Simulation summary

r2SCANh gives In2AlP3 (P3m1, #156) a calculated band gap of 2.2 eV.
r2SCAN+rVV10 predicts that the (101) facet of InTaN2 (I-42d, #122) has a surface energy per unit area of 0.4 J/m².
DFT-r2SCAN predicts that the (10-11) facet of Cs6PtBi2 (R-3m, #166) has a work function of 1.5 eV.
DFT-r2SCAN gives TiNbRe2 (Fm-3m, #225) a calculated band gap of 0.0 eV.
r2SCAN+rVV10 with independent particles and HSE06's gap predicts that Mg3Te2I2 (P-3m1, #164) has a variation of the optical absorption onset with polarisation of 0.33 eV, a high-frequency dielectric constant ε_∞ in the independent-particle approximation of 5.93, a theoretical maximum solar cell efficiency for a film 500 nm thick of 1.4 % and an α(589 nm) of 0.00 per μm.
r2SCAN+rVV10 predicts that K2Mg3Te4 (Cm, #8) (remark: without LO-TO splitting) has a highest optical phonon frequency at Γ of 312 cm-1.
DFT-r2SCAN predicts that NaCu2VS4 (P-42m, #111) has a total magnetic moment per atom of 0.0 μB per atom.
DFT-r2SCAN predicts that wurtzite BeTe has a static relative permittivity of 8.
DFT-r2SCAN gives Y2Pt3Al5 (Cmc2_1, #36) a K_0 of 123 GPa.
HSE06 with spin-orbit coupling where it matters predicts that Ag2MgSiO4 (I-4, #82) has an electron band mass of 0.41 m₀.
Meep, on r2SCAN with the gap of HSE06 predicts that ordered Ca3Al2Sb3.75As0.25 (Pm, #6) (gap: HSE06) has a mask-induced best-focus difference between two pitches of 12.9 nm and a contrast of the reticle's dense line/space pattern of 92.9 %.
Boltzmann equation in r2SCAN+rVV10 gives Ba4PdAs2 (R-3m) a ratio of coherence conductivity κ_c to total lattice thermal conductivity κ_L at 300 K (BTE with the r2SCAN functional) of 9.96 % and an average relative linewidth ⟨Γ/ω⟩ at 300 K from the r2SCAN phonon Boltzmann equation of 4.19 %.
DFT-r2SCAN gives Ruddlesden-Popper SrLa2Al2O7 (I4/mmm) (temperature: 300) a c-axis κ_lat at 300 K from first-principles Boltzmann transport (r²SCAN) of 6.72 W/(m·K).
DFT-HSE06 gives CrO2 (Pbcn) a calculated band gap of 0.0 eV.
DFT-r2SCAN gives MgGaAlO4 (P4122) a heat of formation of -2.8 eV per atom.
strained cells' stresses (r2SCAN) gives CsSn3Sb3 (Pnma) (temperature: 900, bands: hse06, carriers: electrons, doping: 19) an AMSET input longitudinal modulus of 31 GPa.
r2SCAN, with independent particles gives TiAl3B8 (P6/mmm, #191) an extinction coefficient k of the film at 193 nm of 2.17, a n_film(193 nm) of 2.93 and a thickness for OD 3 at 193 nm of 46 nm.
r2SCAN+rVV10 gives ZnIn6SiAs2Se9 (P3m1, #156) a K_0 of 30 GPa.
r2SCAN+rVV10 gives ScSbSe3 (Pnma, #62) a mass density of 5.03 g cm⁻³ and a cohesive energy E_c of 4.14 eV per atom.
DFT-r2SCAN gives the (116) facet of ScCuAl4 (P4/mmm, #123) a work function of 4.3 eV.
DFT-r2SCAN gives Mg19Zn8N18 (I4/mmm, #139) a mass density of 2.86 g cm⁻³, a signed distance to the hull of all other phases (positive above) of 24 meV atom⁻¹ and a cohesive energy E_c of 3.58 eV per atom.
r2SCAN+D4 gives PtAg4H (R-3m, #166) a mass density of 11.55 g cm⁻³, a signed distance to the hull of all other phases (positive above) of 103 meV atom⁻¹ and a density of states at the Fermi level of 0.29 per eV per atom.
DFT-r2SCAN predicts that Ba4PbBi2 (I-42d, #122) has a total magnetic moment per atom of 0.0 μB per atom.
r2SCAN+U+rVV10 gives TlPbMn2SeBr5 (P2_1/m, #11) a maximum on-site magnetic moment of 4.50 μB.